When InSbSeTe2 in R3m is calculated with MACE-MPA-0+D3(BJ) (machine-learned potential) (remark: without LO-TO splitting), the highest optical phonon frequency at Γ is 182 cm^-1.